Crystal & Case & Theory & d(Hf–C) of the breaking bond [angstrom] & Bond order (Mayer) of the Hf–C bond undergoing cleavage & Forming Hf–Si bond length [angstrom] & Forming-bond Hf-Si Mayer BO & Forming Si–C bond length [angstrom] & Forming-bond Si-C Mayer BO \\
\hline
transition state of the gas-phase reaction Hf(MeCp)2(CH3)2 + SiH3OSiOSiH3 → Hf(Si(CH3)(OSiH3)2)(MeCp)2(CH3) & singlet path; second reactant: a molecular model of a twofold Si, which is a silylene; surface modeled: silica & ωB97X-D3(BJ) & 2.29 & 0.97 & 3.52 & 0.23 & 2.85 & 0.14 \\